DFT results

| compound | space group | system | method | remark | result |
|---|---|---|---|---|---|
| NbP | I41md | free-standing 1.09 nm thick (112) film, 10 atomic layers, unlike faces with the top one Nb-terminated, with 3.4 N atoms/nm² adsorbed in an ordered layer on the top face, 300 K, current along [1-10] | PBEsol on rescaled r²SCAN geometries | not checked against measurements; functionals differ widely on its moments; very sensitive to the Fermi level | G_ball/W (ΔE_F = -0.2 eV) 1.60 G₀/nm; G_ball/W (ΔE_F = -0.1 eV) 1.94 G₀/nm; G_ball/W (ΔE_F = +0.1 eV) 3.10 G₀/nm; G_ball/W (ΔE_F = +0.2 eV) 3.02 G₀/nm |
| TaN | Fm-3m | free-standing 1.91 nm thick (111) film, 15 atomic layers, both faces Ta-terminated, 300 K, current along [10-1] | PBEsol + non-self-consistent spin-orbit coupling on rescaled r²SCAN geometries | not checked against measurements | G_ball/W (ΔE_F = -0.2 eV) 20.1 G₀/nm; G_ball/W (ΔE_F = -0.1 eV) 21.0 G₀/nm; G_ball/W (ΔE_F = +0.1 eV) 23.2 G₀/nm; G_ball/W (ΔE_F = +0.2 eV) 22.9 G₀/nm |
| TiSi2 (titanium disilicide) | Fddd | suspended (111)-oriented film, 0.87 nm in thickness,, a<b<c axis convention, 14 atomic layers, both sides ending in Si with the cut 0.28 Å above the next Si layer, ordered layer of adsorbed O (4.4 atoms/nm²) on the top surface, evaluated at 300 K for current along [1-10] | r2SCAN | not checked against measurements; partly reconstructed from the ideal cut | Sharvin conductance per unit width 4.38 G₀/nm; specific ballistic conductance G_b/A 0.391 ×10¹⁵ S/m²; Sharvin conductance per unit area relative to the bulk value 0.629; bulk-normalized conductivity (CRTA, same τ as bulk) 0.303 |
| Ru2Al3 | I4/mmm | free-standing 0.44 nm thick (110) film, 2 atomic layers, 300 K, current along [1-10] | PBEsol on rescaled r²SCAN geometries | not checked against measurements; functionals differ widely on its moments | Sharvin conductance per unit width 5.11 G₀/nm; specific ballistic conductance G_b/A 0.912 ×10¹⁵ S/m²; Sharvin conductance per unit area relative to the bulk value 1.76; bulk-normalized conductivity (CRTA, same τ as bulk) 1.15 |
| Co (cobalt) | Fm-3m | suspended (110)-oriented film, 1.84 nm in thickness,, 15 atomic layers thick, [001] transport direction, T = 300 K | RPBE on rescaled PBEsol geometries | not checked against measurements; a lower magnetic state may have been missed | Sharvin conductance per unit width 32.5 G₀/nm; specific ballistic conductance G_b/A 1.34 ×10¹⁵ S/m²; Sharvin conductance per unit area relative to the bulk value 0.812; bulk-normalized conductivity (CRTA, same τ as bulk) 0.735; relative contribution of the majority spin channel to the total ballistic conductance 32 % |
| Al3Zr (zirconium trialuminide) | I4/mmm | suspended (001)-oriented film, 1.94 nm in thickness,, D0_23, 13-layer slab, both surfaces Al-terminated, cut 2.14 Å above the underlying Al/Zr layer, T = 300 K, transport along [110] | r2SCAN | not checked against measurements | Sharvin conductance per unit width 12.8 G₀/nm; specific ballistic conductance G_b/A 0.513 ×10¹⁵ S/m²; Sharvin conductance per unit area relative to the bulk value 1.19; bulk-normalized conductivity (CRTA, same τ as bulk) 1.03 |